[PET-OMat-S (machine-learned potential)] Cs3H2F (P-3m1), neutral Cs interstitial, 24-atom cell, from the pure elements: ΔEf = 2.3 eV